Simulation summary

r²SCAN run on amorphous ternary oxide containing gallium and zinc in a mole ratio of 1 to 5, Zn atom (bonded to 4 O; 3.09 Å from the defect) at an O vacancy holding one H (charge -1; as H on metal; the missing O was bonded to 4 Zn; nearest metals Zn at 1.6 Å, Zn at 1.8 Å, Zn at 2.1 Å, Zn at 2.3 Å and Zn at 3.1 Å) (remark: such values missed their lab check; a learned potential made the glass; it may ionize in a larger cell; metals trap two of the electrons, and in HSE06 such forms are almost never as stable as charge +1) finished: quadrupole coupling C_Q of ⁶⁷Zn = -19.8 MHz, field-gradient asymmetry η = 0.86
HSE06 on r²SCAN geometries run on amorphous ternary oxide containing indium and zinc in a mole ratio of 1 to 5, Zn atom (bonded to 4 O; 3.27 Å from the defect) at an O vacancy holding two H (charge 0; as two H on metals; the missing O was bonded to 2 In and 2 Zn; nearest metals Zn at 2.1 Å, Zn at 2.1 Å, In at 2.2 Å, In at 2.8 Å and Zn at 3.2 Å) (remark: such values missed their lab check; a learned potential made the glass) finished: quadrupole coupling C_Q of ⁶⁷Zn = 19.6 MHz
r²SCAN run on amorphous indium gallium zinc oxide with an atomic ratio of In:Ga:Zn = 1:3:6, Zn atom (bonded to 4 O at 1.94 to 2.03 Å), defect-free, melt-quenched sample 8 (remark: such values missed their lab check; a learned potential made the glass) finished: quadrupole coupling C_Q of ⁶⁷Zn = 20.1 MHz, field-gradient asymmetry η = 0.60
LAK on r²SCAN geometries run on amorphous In-Ga-Zn oxide (In:Ga:Zn = 1:1:4), Zn atom (bonded to 4 O; to 5 O without the defect; 2.37 Å from the defect) at an O vacancy with one H 3.8 Å away (charge -1; as H on metal; the missing O was bonded to 1 In, 1 Ga and 2 Zn; the metals nearest to the vacant site are Zn at 1.6 Å, In at 1.6 Å, Zn at 2.1 Å, Zn at 2.4 Å and Ga at 2.9 Å) (remark: such values missed their lab check; a learned potential made the glass; it may ionize in a larger cell; metals trap two of the electrons, and in HSE06 such forms are almost never as stable as charge +1) finished: quadrupole coupling C_Q of ⁶⁷Zn = 20.7 MHz